First-principles data

Crystal & System & Theory & Remark & Energy change on ligand uptake [eV] \\
\hline
amorphous HfO$_{2}$ at zero adsorbate coverage & reaction Hf* + H(Me2amd)(g) → Hf(Me2amd)* + H* (on O) (Me2amd = N,N'-dimethylacetamidinate) at a top Hf atom (originally bonded to 5 O), 1.19 nm² cell & HSE06-D3(BJ)//r2SCAN+rVV10 & not checked against measurements; one patch of a glass that a learned potential made & -2.75 \\
α-AlF3(01-12) at its fivefold site & reaction AlH2* + F* + SiH4(g) → AlH3* + SiH3F(g) at a top Al atom (originally bonded to 5 F), 1.92 nm² cell & RPBE//r2SCAN+rVV10 & not checked against measurements & 0.89 \\
fluorinated α-phase Al$_{2}$O$_{3}$(0001) with 15.3 F per square nanometre & reaction Al* + CH3CN(g) → Al(CH3CN)* at a top Al atom (originally bonded to 3 O and 3 F), 1.37 nm² cell & r2SCAN+rVV10 & not checked against measurements; a state may be metastable & 1.13 \\